[r²SCAN] La₂YAs₂ in P4/mbm, #127: formation energy per atom = -1.43 eV/atom